DFT results

When the PdBiTe (20-23) surface in #194 is calculated with r2SCAN+rVV10 (remark: perhaps lowered by a distortion), the surface energy γ is 0.1 J m-2. We ran r²SCAN on the TaHfSc5N8 (011) surface in #71 and found that its surface energy γ is 2.4 J m-2. We ran r²SCAN on the BeCN2 (210) surface in #33 (remark: may be polar) and found that its surface energy γ is 1.9 J m-2. When the Mo2Se3S4 (113) surface in #5 is calculated with r2SCAN+rVV10 (remark: may be polar), the surface energy γ is 0.6 J m-2. We ran r²SCAN on the Co4Lu5Ge10 (100) surface in #127 (no spin) and found that its surface energy γ is 1.5 J m-2. When the SbAs3 (401) surface in #8 is calculated with r2SCAN+rVV10 (remark: may be polar), the surface energy γ is 0.5 J m-2. When the CoNiO2 (10-1) surface in #12 is calculated with r²SCAN, the surface energy γ is 1.2 J m-2. When the Mg4Ba4SbAs3F4 (102) surface in #99 is calculated with r²SCAN, the surface energy γ is 0.7 J m-2. When the SiHSeF (10-1) surface in #6 is calculated with r2SCAN+rVV10, the surface energy γ is 0.1 J m-2. When the Th6BaK6F30 (11-20) surface in #148 is calculated with r²SCAN, the surface energy γ is 0.4 J m-2. When the Y4Gd3CaN8 (001) surface in #139 is calculated with r²SCAN, the surface energy γ is 1.0 J m-2. We ran r²SCAN on the (130) surface of Ti5CuAl4 in P4/m and found that its surface energy γ is 1.8 J m-2. We ran r²SCAN on the InMg11Se8S4 (032) surface in #1 (remark: perhaps lowered by a distortion) and found that its surface energy γ is 0.6 J m-2. When the K2SbOF5 (001) surface in #12 is calculated with r2SCAN+rVV10, the surface energy γ is 0.2 J m-2. We ran r²SCAN on the ZnCu2Sr2O2Te2 (105) surface in #139 and found that its surface energy γ is 0.5 J m-2. When the SnNaP (0001) surface in #186 is calculated with r²SCAN (remark: may be polar), the surface energy γ is 0.7 J m-2.